Simulation summary

With r²SCAN, we obtain for arsenopyrite-type RuSbTe (remark: the crystal is unstable) an energy needed to release solid antimony of 0.49 eV per Sb atom.
Calculations on KSnSb (P6₃mc) with r²SCAN yield an energy needed to release solid antimony of 0.54 eV per Sb atom.
With r²SCAN+rVV10, we obtain for GaGe₂Sb (I-42d) (remark: the crystal is unstable) an energy needed to release solid antimony of -0.03 eV per Sb atom.